{"formula": "clean Mo(110)", "case": "reaction [C5H7O2]* + MoO2Br2 → Br* + [C5H7O2]MoO2Br* at a full inhibitor layer of acetylacetone (enol) (bound by Hacac → C5H7O2* + ½ H2; 3.3 per nm²), 1.54 nm² cell", "xc": "optB88-vdW//r²SCAN+rVV10", "remark": "not checked against measurements; from a constrained structure, not a true saddle; the true top may be higher", "apparent activation energy relative to the separated reactants [eV]": 0.41}